Calculated properties

compound  space group  method  remark  ΔE relative to Cccm [meV atom⁻¹]
Ta (tantalum)  Im3̄m  optB88-vdW  doubtful: it includes the strain energy of another functional's geometry  -97.34